Simulation summary

* tetragonal ordered Si0.5Ge0.5 (#115): AM05 volume 21.5 Å³/atom
* tetragonal LaNiRhSbSn (#129), -3% (100) biaxial strain: DFT-PBEsol volume 19.4 Å³/atom
* trigonal Al2C2Cr3Hf (#156): AM05 volume 12.0 Å³/atom
* La2O2Cl5 (Cmmm): LDA+U volume 46.7 Å³/atom